Simulation summary

- Al2InNAsP (Pm): MS0 R(589 nm) 25.22 %, refractive index at 589 nm 2.986, imaginary part of the refractive index at 589 nm 0.287, refractive index at 193 nm 1.870, imaginary part of the refractive index at 193 nm 2.375
- Na3SF (Pm-3m): G0W0+BSE R(589 nm) 8.988 %, refractive index at 589 nm 1.856
- RaO10 (P4/mmm): rev-vdW-DF2 R(589 nm) 28.61 %, refractive index at 589 nm 2.952, imaginary part of the refractive index at 589 nm 0.960, refractive index at 193 nm 1.045, imaginary part of the refractive index at 193 nm 0.551
- Sn2Co2Ni (Pmma): r²SCAN (remark: doubtful) R(589 nm) 45.58 %, refractive index at 589 nm 2.667, imaginary part of the refractive index at 589 nm 2.482, refractive index at 193 nm 1.738, imaginary part of the refractive index at 193 nm 2.320
- Ru5NiMoTi (Pmm2): r2SCAN-L R(589 nm) 70.38 %, refractive index at 589 nm 3.751, imaginary part of the refractive index at 589 nm 5.299, refractive index at 193 nm 0.741, imaginary part of the refractive index at 193 nm 2.551
- Hf2S2SeTe (P21/m): BEEF-vdW R(589 nm) 43.34 %, refractive index at 589 nm 3.153, imaginary part of the refractive index at 589 nm 2.239, refractive index at 193 nm 2.125, imaginary part of the refractive index at 193 nm 1.984
- TiMo2Se3Te3 (P3m1), lattice fixed to that of Zr2TiSe3Te3: rev-vdW-DF2 R(589 nm) 35.08 %, refractive index at 589 nm 2.683, refractive index at 193 nm 1.570, imaginary part of the refractive index at 193 nm 1.588
- CuAl2-type FeGe2, uniaxial strain ε = +1.5% along [001]: r²SCAN R(589 nm) 54.96 %, refractive index at 589 nm 3.938, imaginary part of the refractive index at 589 nm 3.254, refractive index at 193 nm 1.225, imaginary part of the refractive index at 193 nm 2.993
- B2Al3InN6 (P1): HSE06+BSE R(589 nm) 15.95 %, refractive index at 589 nm 2.330
- In8As7Sb (R3): LDA R(589 nm) 50.98 %, refractive index at 589 nm 4.599, imaginary part of the refractive index at 589 nm 2.486, refractive index at 193 nm 0.930, imaginary part of the refractive index at 193 nm 2.364
- HfPd4Sn3 (R-3m): r2SCAN-L R(589 nm) 55.39 %, refractive index at 589 nm 3.611, imaginary part of the refractive index at 589 nm 3.334, refractive index at 193 nm 1.201, imaginary part of the refractive index at 193 nm 2.233
- A15 Nb3Si (Pm-3n), -1.2% (111) biaxial strain: GGA-PBEsol R(589 nm) 56.78 %, refractive index at 589 nm 3.614, imaginary part of the refractive index at 589 nm 3.487, refractive index at 193 nm 1.858, imaginary part of the refractive index at 193 nm 2.478
- GeSi6C (Amm2): r²SCAN R(589 nm) 34.44 %, refractive index at 589 nm 3.830, imaginary part of the refractive index at 589 nm 0.195, refractive index at 193 nm 1.327, imaginary part of the refractive index at 193 nm 2.940
- TeO2F2 (P4/mmm): rMGGAC R(589 nm) 4.468 %, refractive index at 589 nm 1.536, imaginary part of the refractive index at 589 nm 0.000, refractive index at 193 nm 1.521, imaginary part of the refractive index at 193 nm 0.136
- PbW3 (Pm-3n), +0.5% (111) biaxial strain: GGA-PBEsol R(589 nm) 56.42 %, refractive index at 589 nm 4.606, imaginary part of the refractive index at 589 nm 3.293, refractive index at 193 nm 2.133, imaginary part of the refractive index at 193 nm 2.435
- AlCuLuBaO5 (P4mm), lattice fixed to that of BaLuCuFeO5: GGA-PBEsol R(589 nm) 9.773 %, refractive index at 589 nm 1.884, imaginary part of the refractive index at 589 nm 0.187, refractive index at 193 nm 2.445, imaginary part of the refractive index at 193 nm 0.712